An O atom (bonded to 2 In and 1 Ga; 2.80 Å from the defect) at an O vacancy holding one H (charge +1; as H on metal; the missing O was bonded to 2 In and 1 Ga; nearest metals Ga at 1.9 Å, In at 2.1 Å, In at 2.5 Å, Ga at 3.5 Å and In at 3.5 Å) in amorphous InGaZnO4 (cooled at 270 K/ps) was studied in r2SCAN (remark: such values missed their lab check; a learned potential made the glass), where its ¹⁷O quadrupolar coupling constant C_Q equals 2.85 MHz and its quadrupole asymmetry parameter η equals 0.72.